{"formula": "V2N", "sg": "P-31m", "case": "vacancy-mediated Re diffusion, substitutional on the V site, paired with a V vacancy, chemical potentials limited by the elemental phases or spontaneous vacancy formation, competing compounds neglected", "xc": "optB86b-vdW on r2SCAN geometries", "remark": "the same calculation in r2SCAN missed its lab check; diffusion in real samples may be far faster", "activation energy for diffusion including vacancy formation in the vanadium-rich limit [eV]": 5.78, "activation energy for diffusion including vacancy formation in the nitrogen-rich limit [eV]": 4.13}
{"formula": "gas-phase dissociative electron attachment e⁻ + IrCp(NCMe) → Ir(NCMe) + Cp⁻", "case": "NCMe: acetonitrile", "xc": "ωB97M-V//ωB97X-D3(BJ)", "remark": "not checked against measurements", "minimum energy thermochemically required for the reaction at 0 K [eV]": 2.89}
{"formula": "hydroxylated (-111)-oriented monoclinic HfO2 surface with 2.3 × 10¹⁴ terminal and 2.3 × 10¹⁴ bridging OH per cm²", "case": "band of the symmetric Mo-F stretch of F bonded to Mo (one mode per cell) at the reacting site after the step O-MoF5* + H2O → O-MoF4(OH)* + HF (earlier: MoF6 binds at O-H and loses F as HF), cell area 1.3 nm²", "xc": "r2SCAN+rVV10", "remark": "other bonds also changed, which the equation doesn't show; the product may have lower forms", "bond length averaged over the stretching bonds [Å]": 1.858, "bond-projected interatomic force constant in Cartesian coordinates [eV/Å²]": 22.4}
{"formula": "InF3 + SiH2Cl2 → InHF2 + SiHCl2F ligand-exchange transition state in the gas phase", "case": "singlet reaction channel", "xc": "ωB97X-D3(BJ)", "distance between the In and F atoms of the bond being broken [Å]": 2.04, "In–F Mayer BO (bond being broken)": 0.49, "distance between the Si and H atoms of the bond being broken [Å]": 1.58, "Si–H Mayer BO (bond being broken)": 0.64, "length of the forming In–H bond [Å]": 1.94, "Mayer bond order of the incipient In···H bond": 0.31}
{"formula": "diamond-cubic Ge", "sg": "Fd-3m", "case": "S on Ge's site next to a vacancy of Ge, at the measured lattice, charge -1, spin 1/2, about Cs symmetry, nucleus: Ge with 4 Ge at 2.45 to 2.51 Å, 4.44 Å from the atom with the most spin, mean of 2 alike", "xc": "PBEsol on HSE06 geometries", "remark": "probably depends on the cell's size; sensitive to the k-mesh; the isotropic part lacks core polarization", "isotropic hyperfine coupling A_iso of the ⁷³Ge nucleus [MHz]": -6.54, "anisotropic ⁷³Ge hyperfine coupling constant b (A∥ = a + 2b) [MHz]": -0.83}
{"formula": "bixbyite In2O3", "sg": "Ia-3", "case": "complex formed by an In vacancy and a substitutional Hf impurity at the In site, charge -1, spin 1/2, on the In site with 6 O at a mean 2.18 Å and the In site with 6 O at a mean 2.19 Å, about C1 symmetry, nucleus: O with 4 In at 2.16 to 2.22 Å, 2.66 Å from the atom with the most spin", "xc": "DD-PBE0 on HSE06 geometries", "remark": "this charge is never the stable one; the sign means little, as η is near 1", "¹⁷O quadrupole coupling constant [MHz]": -1.37}
{"formula": "amorphous 1:4:1 indium-gallium-zinc oxide", "case": "hydroxyl's O at interstitial H (charge +1)", "xc": "LAK with a full core hole on r2SCAN geometries", "remark": "such values missed their lab check; a learned potential made the glass; some sites include a lasting rearrangement of the glass", "E_onset(defect) − E_onset(defect-free) for the O K edge of the same atom, averaged over the 6 sites bound to 1 In and 1 Ga [eV]": 2.02, "E_onset(defect) − E_onset(defect-free) for the O K edge of the same atom, averaged over the 3 sites bound to 1 In and 2 Ga [eV]": 1.91, "O K-edge XANES onset-energy shift relative to the defect-free host at the same atom, averaged over the 4 sites coordinated by 1 In, 1 Ga and 1 Zn [eV]": 2.02, "first-moment (centroid) shift ΔE of the O K-edge absorption versus the same atom in the defect-free host, mean for 32 sites [eV]": 0.90, "shift in the center of gravity of the O K-edge absorption spectrum relative to the same atom in the defect-free structure, lowest value among 32 sites [eV]": 0.24, "highest value over 32 sites of the oxygen K-edge X-ray absorption centroid shift, referenced to the same atom without the defect [eV]": 1.55}
{"formula": "amorphous 2:3:1 indium-gallium-zinc oxide", "case": "O atom (bonded to 3 Ga; 2.78 Å from the defect) at an O vacancy (charge 0; the missing O was bonded to 1 In and 2 Ga; nearest metals In at 1.3 Å, Ga at 1.8 Å, Ga at 2.4 Å, In at 3.3 Å and Zn at 3.5 Å)", "xc": "HSE06 on r2SCAN geometries", "remark": "such values missed their lab check; a learned potential made the glass", "¹⁷O quadrupole coupling C_Q (eQV_zz/h) [MHz]": 5.51}
{"formula": "cubic Sc2O3", "sg": "Ia-3", "case": "Cl migration by the interstitial mechanism, path: the lowest for long-range travel, charge +1", "xc": "hybrid DFT (HSE06)", "remark": "a rival form or path lies close; not checked against measurements", "migration volume (positive if pressure raises the barrier) [Å³]": -4.2, "rate of change of the diffusion barrier with equibiaxial tensile strain in the (001) plane, lowest value over orientations [meV/%]": -28, "dE_m/dε for in-plane biaxial strain, (001) plane (ε > 0 in tension, max. over orientations) [meV/%]": 165, "(∂E_m/∂ε)_min over orientations, uniaxial stress along [110], tension positive [meV/%]": -124, "maximum strain derivative of the migration barrier over orientations, uniaxial stress along [110] (tensile strain positive) [meV/%]": 103}
{"formula": "RhCl3* → RhCl2* + Cl* on Si-terminated RhSi(011) (MnP type, b < a < c) with 15.2 H nm⁻² preadsorbed", "case": "surface cell area 1.58 nm²", "xc": "r2SCAN+rVV10//rev-vdW-DF2", "remark": "the same calculation in rev-vdW-DF2 missed its lab check on clean surfaces' barriers; the saddle has no imaginary mode on a rigid slab", "saddle-point energy with respect to the gaseous reactant [eV]": -3.00, "difference in gas-referenced transition-state energy between the covered and clean surfaces (covered − clean) [eV]": 1.51}
{"formula": "amorphous Ga-Zn oxide (Ga:Zn = 1:1)", "case": "Ga atom (bonded to 4 O at 1.81 to 1.92 Å) (the 2nd highest in coupling of 6 such), defect-free, quenched sample 3", "xc": "LAK on r2SCAN geometries", "remark": "such values missed their lab check; a learned potential made the glass", "⁷¹Ga quadrupolar coupling constant C_Q [MHz]": 14.0}
{"formula": "gaseous CF3CF2CHF2", "case": "name: 1,1,1,2,2,3,3-heptafluoropropane", "xc": "G0W0@ωB97X-D3(BJ)//ωB97X-D3(BJ)", "remark": "not checked against measurements", "negative of the energy of occupied level 9 relative to vacuum, counted from the highest, degenerate levels grouped [eV]": 20.5, "negative of the energy of occupied level 10 relative to vacuum, counted from the highest, degenerate levels grouped [eV]": 21.4, "negative of the energy of occupied level 11 relative to vacuum, counted from the highest, degenerate levels grouped [eV]": 21.7, "negative of the energy of occupied level 12 relative to vacuum, counted from the highest, degenerate levels grouped [eV]": 23.2, "negative of the energy of occupied level 13 relative to vacuum, counted from the highest, degenerate levels grouped [eV]": 24.8, "negative of the energy of occupied level 14 relative to vacuum, counted from the highest, degenerate levels grouped [eV]": 26.9}
{"formula": "As2Se3", "sg": "C2/m", "case": "substitutional Mn impurity at the As site, Wyckoff position 4i, 6-fold coordinated by Se, average bond length 2.68 Å", "xc": "hybrid DFT (HSE06)", "remark": "this charge state isn't settled", "nearest-neighbour Mn–Se distance, charge state +1 [Å]": 2.48, "magnitude of the Mn displacement from its lattice site for defect charge +1 [Å]": 0.15, "nearest-neighbour Mn–Se distance, charge state 0 [Å]": 2.48, "magnitude of the Mn displacement from its lattice site for defect charge 0 [Å]": 0.13, "nearest-neighbour Mn–Se distance, charge state -1 [Å]": 2.65, "magnitude of the Mn displacement from its lattice site for defect charge -1 [Å]": 0.11}
{"formula": "bare Ga2O3(010) in its β phase", "case": "ordered monolayer of the phosphonic acid C10H6F17O3P (R-PO(OH)2 → RPO3H* + H*, R = 1H,1H,2H,2H-perfluorodecyl, H* on a surface anion)", "xc": "optB88-vdW on rev-vdW-DF2 geometries", "remark": "not checked against measurements; the uncoated surface has a lower, rebuilt form; a small difference, which magnifies errors; at one density or more, protons moved, so the layer isn't quite the equation's product; at one density or more, includes a rearrangement of the surface", "reaction energy per additional molecule as coverage goes from 1.46 to 2.91 nm⁻² (negative if favourable) [eV]": -4.5}
{"formula": "reaction Al(CH3CH(CH2)CH3)2(Cp)* → Al(CH3CH(CH2)CH3)(Cp)* + CH3CH(CH2)CH3* on Al/Cu-terminated η2-CuAl(001) (axes b < c < a)", "xc": "harmonic transition-state theory on optB88-vdW//rev-vdW-DF2", "remark": "the same calculation in rev-vdW-DF2 missed its lab check on barriers; an adsorbate's ring lies on the surface, and has nearly left its metal", "200 °C forward rate constant, log10(k/s⁻¹)": 11.0, "300 °C forward rate constant, log10(k/s⁻¹)": 11.5, "400 °C forward rate constant, log10(k/s⁻¹)": 11.9}
{"formula": "amorphous In-Zn-O with In:Zn = 1:2", "case": "O atom (bonded to 2 In and 2 Zn; 3.51 Å from the defect) at an O vacancy holding one H (charge -1; as H on metal; the missing O was bonded to 5 Zn; nearest metals Zn at 1.8 Å, Zn at 1.9 Å, Zn at 2.1 Å, Zn at 2.2 Å and Zn at 2.3 Å)", "xc": "DFT (r2SCAN)", "remark": "not checked against measurements; a learned potential made the glass; it may ionize in a larger cell; metals trap two of the electrons, and in HSE06 such forms are almost never as stable as charge +1; without the cell's charged background, about 0.2 eV higher per unit of positive charge; with the core hole its sign may differ", "initial-state O 1s core-level binding energy shift relative to the O average in the defect-free film [eV]": -0.08, "defect-induced initial-state shift in the O 1s binding energy of the same atom [eV]": -0.19}
{"formula": "amorphous GeS2", "case": "one CO2 molecule, at one cell's lowest site, centred 2.73 Å from the nearest atom of the undisturbed glass, closest contact O to S 2.97 Å", "xc": "PBE0-D3(BJ) on r2SCAN+rVV10 geometries", "remark": "not checked against measurements; a learned potential made the glass", "dissolution energy (referenced to the free gas, negative if favorable) [eV]": -0.28}
{"formula": "Ti-substituted rutile GeO2 (P42/mnm) ([Ti] = 2.2×10²¹ cm⁻³, 6.25% of Ge sites)", "case": "periodic neutral impurities, r2SCAN lattice of the undoped host, spin-orbit coupling neglected", "xc": "LAK on r2SCAN geometries", "remark": "not checked against measurements", "theoretical average position of the impurity-derived gap band with respect to the valence band top [eV]": 2.93, "theoretical bottom of the impurity band in the band gap, measured from the valence band maximum [eV]": 2.85, "theoretical upper limit of the impurity-induced band of gap states above the valence band maximum (VBM) [eV]": 2.98, "occupied fraction of the impurity-derived gap states [%]": 0.0, "in-gap IB weight on Ti [%]": 86, "weight on the first coordination shell of Ti of the impurity band (IB) within the bandgap [%]": 2}
{"formula": "monoclinic ZrO2", "case": "substitutional Pd impurity at the Zr site, spin magnetic moments of 0 and 1 μB in charge states -2 and -3, respectively", "xc": "HISS", "remark": "the host also self-traps holes; such values missed their lab check", "emission FWHM at 0 K for hole capture in charge state -3 [eV]": 0.64}
{"formula": "diamond (C)", "case": "Zr at a substitutional site, spin magnetic moments of 0 and 1 μB in charge states 0 and -1, respectively", "xc": "hybrid DFT (HSE06)", "transition level ε(0/1-) measured from the VBM [eV]": 4.86, "transition level ε(0/1-) measured down from the CBM [eV]": 0.44}
{"formula": "H interstitial in amorphous In-Al-Zn-O (In:Al:Zn = 3:1:2)", "xc": "HSE06 (relaxed in HSE06)", "remark": "a learned potential made the glass; not checked against measurements; leaves out levels buried in the valence band; some of its traps are shallow in r2SCAN, and may ionise in a larger cell", "site-to-site standard deviation of the filled KS defect state, q = -1, hydroxyl plus two trapped electrons [eV]": 0.34}
{"formula": "α-Al2O3", "sg": "R-3c", "case": "complex formed by a substitutional Si impurity at the Al site and a substitutional La impurity at the Al site, charge 0, spin 1/2, about C1 symmetry, nucleus: O with 1 Si at 1.72 Å and 3 Al at 1.92 to 2.09 Å, 1.72 Å from the atom with the most spin", "xc": "hybrid DFT (HSE06)", "remark": "this charge is never the stable one", "¹⁷O A_iso [MHz]": -65.0, "¹⁷O anisotropic HFCC A_aniso (A∥ = A_iso + 2A_aniso) [MHz]": -6.70, "spin-up minus spin-down electron count in the atom's Voronoi cell [electrons]": 0.041, "atomic s spin population ρ_s (PAW sphere) [electrons]": 0.007, "atomic p spin population ρ_p (PAW sphere) [electrons]": 0.027}
{"formula": "P-4m2 phase of GaAlAs2 with magnesium substituted for 6.25% of its aluminum atoms (6.8×10²⁰ dopants per cm³)", "case": "periodically doped ordered alloy, neutral impurities, r2SCAN cell parameters from before doping, excluding SOC", "xc": "DFT (r2SCAN)", "remark": "not checked against measurements", "valence band maximum relative to the Fermi level [eV]": 0.174, "ε_c − ε_F [eV]": 1.595}
{"formula": "hydroxylated α-cristobalite SiO2(101) with 4.9 single silanols per nm²", "case": "reaction O-Sb(NMe2)2* + H → O-Sb(NMe2)(NMeCH2)* + H2 (hydrogen abstraction by a radical; following O-H* + Sb(NMe2)3 → O-Sb(NMe2)2* + HNMe2; the grafted Sb is bonded to one O of the surface), 1.63 nm² surface cell", "xc": "r2SCAN+rVV10", "zero-point vibrational energy (ZPVE) correction to the barrier height, measured from the adsorbed state [eV]": -0.07, "ΔZPE of the transition state relative to the separated reactants [eV]": -0.05, "zero-point energy correction to the adsorption energy before reaction [eV]": 0.01, "ZPE correction to the reaction energy, separated reactants → separated products [eV]": -0.10}
{"formula": "reaction Mo(PhMe)2* → Mo(cyclo[C(CH2)CHCHCHCHCH])(PhMe)* + H* on Mo(110) precovered with 9.1 NH per nm²", "case": "surface cell area 1.75 nm²", "xc": "harmonic transition-state theory on r2SCAN+rVV10//rev-vdW-DF2", "remark": "the same calculation in rev-vdW-DF2 missed its lab check on clean surfaces' barriers; the layer has a lower arrangement that the search missed; the barrier may be too high, as the path starts above the reactants' lowest state; the layer rearranges into a higher form than its reference, and a lower one may exist; may be too fast, as any rise to the separated fragments isn't counted", "200 °C forward rate constant, log10(k/s⁻¹)": 5.5, "300 °C forward rate constant, log10(k/s⁻¹)": 6.9, "400 °C forward rate constant, log10(k/s⁻¹)": 7.9}
{"formula": "(0001) GaN capped with Al2O3", "case": "Al atom (bonded to 4 O at 1.73 to 1.83 Å; 2.3 Å from the defect's centre; 2.1 Å into the amorphous Al2O3 from the interface at the Ga face (0001) of GaN) at an O vacancy with added 2 H (charge +4; 1.7 Å into the amorphous Al2O3 from the interface at the Ga face (0001) of GaN) in a stack", "xc": "PBEsol ΔSCF on HSE06 geometries", "remark": "atoms' shifts narrowly missed their lab check; one small model of the interface; the glass has partly ordered; includes a wider rearrangement of the stack; the passivant doesn't stay bonded at the defect; the frozen core made Al's shifts 12% off in test molecules", "XPS binding-energy shift of Al 2p from the same atom's defect-free value [eV]": 2.03, "initial-state part of the defect-induced Al 2p BE shift (same atom, with vs. without the defect) [eV]": 2.02, "ΔE_B^final(Al 2p), screening term only, vs. the same atom without the defect [eV]": 0.01}
{"formula": "HfO2 on Si(001)", "case": "O atom (bonded to 4 Hf at 2.09 to 2.26 Å; 2.5 Å from the defect's centre; 3.9 Å into the amorphous HfO2 from the interface) at an O vacancy (charge 0; 5.3 Å into the amorphous HfO2 from the interface) in a stack", "xc": "HSE06 ΔSCF", "remark": "atoms' shifts narrowly missed their lab check; one small model of the interface", "O 1s binding energy shift relative to the average inside the defect-free amorphous HfO2 [eV]": -0.20}
{"formula": "the gas-phase dissociative ionization e⁻ + W(CO)5(NMe3) → W(CO)4(NMe3) + CO⁺ + 2 e⁻", "xc": "r2SCAN-D4//ωB97X-D3(BJ)", "remark": "not checked against measurements", "minimum energy thermochemically required for the reaction at 0 K [eV]": 15.71}
{"formula": "orthorhombic-phase (100) Hf0.5Zr0.5O2 on top of a-SiO2", "case": "O atom (bonded to 1 Si at 1.66 Å, 1 Al at 1.84 Å and 1 Zr at 2.24 Å; bonded to the added Al; 0.1 Å into the orthorhombic Hf0.5Zr0.5O2 from the interface) at an O vacancy with 2 Al in place of Zr and Hf beside it (charge 0; 1.2 Å into the orthorhombic Hf0.5Zr0.5O2 from the interface) in a stack", "xc": "r2SCAN ΔSCF on HSE06 geometries", "remark": "atoms' shifts narrowly missed their lab check; one small model of the interface; the alloy is an ordered stand-in", "XPS binding-energy shift of O 1s from the same atom's defect-free value [eV]": 0.52}
{"formula": "gaseous SnMe3(GeH3)", "case": "name: (germyl)trimethyltin", "xc": "binary-encounter-Bethe (BEB) theory on G0W0 levels//ωB97X-D3(BJ)", "remark": "this method missed its lab check", "peak total electron-impact ionisation cross-section [Å²]": 19.3}
{"formula": "Si(100)-(2×1), with one Br on each dimer atom, after replacing 6.8 Br per nm² by F", "case": "1.18 nm² cell", "xc": "HSE06//r2SCAN+rVV10", "remark": "r2SCAN+rVV10 missed its lab check on level shifts", "energy of the highest occupied electronic state in the slab's upper half, with the vacuum level at zero [eV]": -7.08, "CBM of the slab's upper half vs. vacuum [eV]": -5.41}
{"formula": "a-La2Si2O7", "case": "reaction Si-O + HCl → Si-Cl + H-O of one molecule with one Si-O bond, scission of one typical 1.69 Å bond, first shell of attacked Si: 4 O, of departing O: 2 Si + 1 La, O-centered angles involving this bond 90° and 135°", "xc": "transition-state theory on r2SCAN+rVV10", "remark": "not checked against measurements; a learned potential made the glass; other bonds change too; may be several orders of magnitude too high; the search is unsure in glasses with a metal; the highest of 3 saddles; includes the molecule's move from another atom, where it may react more easily; leaves out any barrier to the bond's final parting; no tunnelling or back reaction", "log10 of the rate constant in s⁻¹ from the pre-reaction complex at 25 °C": 11.0}